| compound | space group | case | method | result |
|---|---|---|---|---|
| tetragonal B2 Co1 La2 Ni1 Rh4 | #139 | - | PBEsol+DMFT | maximum dynamically screened moment of a d shell in the paramagnetic state 0.791 Bohr magnetons; max. instantaneous d moment 1.524 Bohr magnetons; ratio of the quasiparticle effective mass to the band mass 2.284 |
| tetragonal Co1 Ga1 La2 Sb1 | #123 | - | PBEsol+DMFT | maximum dynamically screened moment of a d shell in the paramagnetic state 0.025 Bohr magnetons; max. instantaneous d moment 1.364 Bohr magnetons; ratio of the quasiparticle effective mass to the band mass 1.054 |
| MnAgZnIn | P4mm | -0.75% uniaxial strain along [110] | PBEsol+DMFT | maximum dynamically screened moment of a d shell in the paramagnetic state 3.301 Bohr magnetons; max. instantaneous d moment 3.473 Bohr magnetons |
| orthorhombic O1 Sc2 Ti1 | #65 | cell parameters taken from Sc2ZrO | PBEsol+DMFT | maximum dynamically screened moment of a d shell in the paramagnetic state 0.487 Bohr magnetons; max. instantaneous d moment 1.726 Bohr magnetons; ratio of the quasiparticle effective mass to the band mass 1.291 |